Computed values

- Cs2Hg2BiSb in Imm2, No. 44: r2SCAN+rVV10 V/N 40.7 Å^3/atom
- KNaTeO3 in P-3, No. 147: DFT (r2SCAN) theoretical Kane energy parameter of the lowest vertical band-to-band transition 0.90 eV
- KBiF4 in P4/mmm, No. 123: r2SCAN+rVV10 V/N 16.1 Å^3/atom
- calcium stannate in R-3, No. 148: hybrid DFT (HSE06) formation energy -2.30 eV atom⁻¹
- Li3MgZrN3 in R3m, No. 160: DFT (r2SCAN) V/N 10.1 Å^3/atom
- NaAlP2S6 in Fdd2: DFT (r2SCAN) formation energy -0.76 eV atom⁻¹
- Sn2F in P-3m1, No. 164: r2SCAN+rVV10 volumetric mass density 5.70 g/cm3, E_hull (compound itself excluded from the hull) 140 meV atom⁻¹, cohesive energy Ec 3.69 eV atom⁻¹, total DOS at the Fermi energy 0.03 per eV per atom
- Cd3Sc2Ge3O12 in Ia-3d, No. 230: DFT (r2SCAN) volumetric mass density 5.73 g/cm3, E_hull (compound itself excluded from the hull) -22 meV atom⁻¹, cohesive energy Ec 5.08 eV atom⁻¹
- LaTc4Si2 in Cmmm: isotropic Eliashberg theory in PBEsol superconducting Tc within the isotropic approximation to Eliashberg theory 5.4 K
- SrZnSi in P63/mmc, No. 194: DFT (r2SCAN) formation energy -0.52 eV atom⁻¹
- Ta2SiCS4 in P-3m1, No. 164: r2SCAN+rVV10 volumetric mass density 6.62 g/cm3, E_hull (compound itself excluded from the hull) 101 meV atom⁻¹, cohesive energy Ec 6.08 eV atom⁻¹, total DOS at the Fermi energy 0.10 per eV per atom
- scandium carbodiimide in R32, No. 155: DFT (r2SCAN) ε∞ 4.36, lowest optical phonon frequency at Γ 64 cm⁻¹, maximum phonon frequency ω_max at Γ (with NAC) 2265 cm⁻¹